Compound & Symmetry & System & Method & Mean transverse strain [%] \\
\hline
ZnPdW₆ & P4/mmm, tetragonal & -1.6% [110] uniaxial strain & PBE & 0.645 \\